Simulation summary

dimerized Si(100)-(2×1), θ(H) = 1 ML, one H on every dimer atom, reaction Si-H* + AlMe2(OiPr) → Si-AlMe(OiPr)* + CH4 (ligand exchange on a hydrogen-ended surface), in-plane supercell area 1.18 nm²
functional: rev-vdW-DF2//r2SCAN+rVV10
remark: not checked against measurements
surface reaction barrier from the adsorbed reactant, E_act: 1.07 eV
ETS − E(separated reactants): 0.57 eV
ΔE‡_rev (adsorbed products): 1.55 eV
overall barrier height, largest energy difference between any state and a later, higher one, counting desorption: 1.07 eV

methylated amorphous SiO2 with 2.8 × 10¹⁴ Si-CH3/cm² and 1.4 × 10¹⁴ OH/cm² (SiOCH model), reaction C8H18O3P* + H2 → OctPO3H2 + H* at a full inhibitor layer of octylphosphonic acid (bound by OctPO3H2 + OH* → PC8H18O3* + H2O; 0.7 per nm²), in-plane cell area 1.45 nm²
functional: HSE06-D3(BJ)//r2SCAN+rVV10
remark: r2SCAN+rVV10 missed its lab check on layers' densities and losses; crowded by its periodic images; one patch of a glass that a learned potential made; the slab may have a lower form
ETS − EIS, with the adsorbed state as initial state (IS): 1.50 eV
energy of the transition state with respect to the separated reactants: 1.34 eV